{"compound": "C18H10Ca2CuO14", "space_group": "P-1", "method": "r²SCAN+rVV10", "Pugh ratio (K/G)": 1.59, "longitudinal sound velocity [km s⁻¹]": 5.06, "shear wave velocity [km s⁻¹]": 2.96, "mean acoustic wave velocity [km s⁻¹]": 3.28, "θD [K]": 452, "lower limit of lattice thermal conductivity [W/m·K]": 1.3}